First-principles data

We ran r2SCAN meta-GGA on an Ir substitutional on N in NTi<sub>2</sub> (P4<sub>2</sub>/mnm) and found that its magnetic moment of Ir is 0 μB, its relaxation volume is 21.6 Å³ and its shortest Ir-Ti distance is 2.29 Å.
When Ir migration by the interstitial mechanism in MoSi2 (I4/mmm) is calculated with r2SCAN meta-GGA, the magnetic moment of Ir (at the transition state) is 0 μB, the relaxation volume (at the transition state) is 28.0 Å³, the shortest Ir-Si distance (at the transition state) is 2.16 Å and the shortest Ir-Mo distance (at the transition state) is 2.46 Å.